Br6 Cs2 W1 (Fm-3m, no. 225), (111) face, 18.3 Å thin film by GGA-PBEsol -> density of states within about 0.2 eV of the Fermi level 1.272 states/eV per atom
Ni3 Sb1 (I4/mmm, no. 139) by DFT-LDA -> density of states within about 0.2 eV of the Fermi level 0.579 states/eV per atom
Ge1 Hf1 Mo1 (Pnma, no. 62), (001) face, 8.3 Å thin film by HSE06 hybrid DFT -> density of states within about 0.2 eV of the Fermi level 0.416 states/eV per atom
Ir4 Mn1 (I4/m, no. 87), (001) face, 7.6 Å thin film by r2SCAN meta-GGA (remark: not the ground state) -> density of states within about 0.2 eV of the Fermi level 1.035 states/eV per atom, spin polarisation near the Fermi level 14.97 %, largest spin moment on one atom 4.278 μB
Au1 Nb4 (C2/m, no. 12), (100) face, 6.7 Å thin film by r2SCAN meta-GGA -> density of states within about 0.2 eV of the Fermi level 1.465 states/eV per atom
Ir1 O4 Ti1 (I41md, no. 109), (110) face, 6.9 Å thin film by r2SCAN meta-GGA -> density of states within about 0.2 eV of the Fermi level 0.581 states/eV per atom
InTeS2 (R-3m), (10-10) surface, 4.4 Å film by GGA-PBEsol (remark: doubtful) -> density of states within about 0.2 eV of the Fermi level 0.411 states/eV per atom
C1 Mg2 Y6 (C2/m, no. 12) by DFT-LDA -> density of states within about 0.2 eV of the Fermi level 1.083 states/eV per atom
Ba1 P1 Ru1 Zn1, (100)-cut slab, thickness t ≈ 8 Å (ordered-cell indices), Os substitution at the outermost Ru sites by r2SCAN meta-GGA -> density of states within about 0.2 eV of the Fermi level 0.501 states/eV per atom
HfZrS2Te2 (C2/m), sheet, 2 layers by DFT-LDA -> density of states within about 0.2 eV of the Fermi level 0.147 states/eV per atom
FeCo4Ge (C2/m) by GGA-PBEsol -> density of states within about 0.2 eV of the Fermi level 1.020 states/eV per atom, spin polarisation near the Fermi level -50.93 %, shear modulus (Hill average) 82.13 GPa, Young's modulus (Hill average) 218.9 GPa, largest spin moment on one atom 2.338 μB, Poisson's ratio (Hill average) 0.333
RuIr2Co2 (R-3m), (0001) surface, 10.5 Å film by r2SCAN+rVV10 -> density of states within about 0.2 eV of the Fermi level 1.127 states/eV per atom, spin polarisation near the Fermi level -9.94 %, largest spin moment on one atom 2.223 μB